Calculated properties

* Sr4Ca2SnGeTe8 [C2/m]: GGA-PBEsol (remark: doubtful) hole effective mass mh* harmonically averaged over directions 1.387 mₑ
* Na6AsPS8 [Pm]: TPSS (remark: doubtful) hole effective mass mh* harmonically averaged over directions 6.069 mₑ
* Pb3Sn2S2Se3 [R3m]: r²SCAN (remark: doubtful: the gap is so narrow that the bands may be inverted) hole effective mass mh* harmonically averaged over directions 0.083 mₑ
* Cs2HfCl4Br2 [C2/m]: revTPSS (remark: doubtful) hole effective mass mh* harmonically averaged over directions 3.252 mₑ
* ordered Al0.3In0.1Ga0.6P [P1]: GGA-PBEsol hole effective mass mh* harmonically averaged over directions 0.246 mₑ, enthalpy of mixing ΔH_mix from the Imm2 end members In2Ga3P5 and Al2Ga3P5 0.192 meV per atom
* cadmium gallium tin oxide (CdGa2SnO6) [C2/c]: GGA-PBEsol hole effective mass mh* harmonically averaged over directions 3.021 mₑ, Voigt–Reuss–Hill shear modulus 35.60 GPa, Young's modulus E in the Hill approximation 97.34 GPa, Poisson's ratio νH in the Hill approximation 0.367, polycrystalline longitudinal sound velocity 5.497 km/s
* HfSe2I2 [P-1]: vdW-DF hole effective mass mh* harmonically averaged over directions 1.196 mₑ
* ordered MgMnTe0.5Se1.5 [Fmm2]: GGA-PBEsol (remark: not the ground state) hole effective mass mh* harmonically averaged over directions 0.354 mₑ, Voigt–Reuss–Hill shear modulus 12.88 GPa, Young's modulus E in the Hill approximation 35.52 GPa, highest Γ-point phonon frequency of the simulation cell 280.1 cm-1, largest local magnetic moment (spin contribution) 4.267 Bohr magnetons, magneto-crystalline anisotropy energy per atom (positive values indicate an easy axis) 0.038 meV per atom
* NbSe2IBr [P-1]: r2SCAN+D3(BJ) (remark: doubtful) hole effective mass mh* harmonically averaged over directions 1.485 mₑ
* MgZn5STe5 [Pm]: GGA-PBEsol hole effective mass mh* harmonically averaged over directions 0.220 mₑ
* Y2CuS2Te2O14 [P-1]: r²SCAN (remark: doubtful) hole effective mass mh* harmonically averaged over directions 7.717 mₑ
* SrAg2SeTe [P3m1]: GGA-PBEsol (remark: doubtful: the gap is so narrow that the bands may be inverted) hole effective mass mh* harmonically averaged over directions 0.138 mₑ
* SnPS3 [R-3], two-dimensional structure, 3L: LDA hole effective mass mh* harmonically averaged over directions 0.524 mₑ
* ThNAt [P4/nmm]: rVV10 hole effective mass mh* harmonically averaged over directions 0.398 mₑ, Voigt–Reuss–Hill shear modulus 25.74 GPa, Young's modulus E in the Hill approximation 63.39 GPa, C11 129.3 GPa, C12 34.87 GPa
* ordered RbAuSe0.5Te0.5 [Amm2]: LDA hole effective mass mh* harmonically averaged over directions 0.723 mₑ
* Zn4SSePoTe [I-4]: GGA-PBEsol hole effective mass mh* harmonically averaged over directions 0.137 mₑ, Voigt–Reuss–Hill shear modulus 24.88 GPa, Young's modulus E in the Hill approximation 65.11 GPa, highest Γ-point phonon frequency of the simulation cell 273.1 cm-1, enthalpy of mixing ΔH_mix from the I-42m end members Zn4SSeTe2 and Zn4SSePo2 1.191 meV per atom, Poisson's ratio νH in the Hill approximation 0.308